Calculated properties

* ordered Sn0.4Si0.1Ge0.5 [Cm, No. 8]: DFT-r2SCAN average distance from Si to its 4 nearest neighbors 2.510 Å, average distance from Ge to its 4 nearest neighbors 2.551 Å
* BaCaSiS4 [P21/m]: DFT-r2SCAN average distance from Si to its 4 nearest neighbors 2.119 Å
* ordered SnSi0.25Ge0.75Se3 [P1, No. 1]: r2SCAN+rVV10 average distance from Si to its 4 nearest neighbors 2.293 Å
* ordered Sn0.2Si0.4Ge0.4 [Cm, No. 8]: DFT-r2SCAN average distance from Si to its 4 nearest neighbors 2.462 Å, average distance from Ge to its 4 nearest neighbors 2.471 Å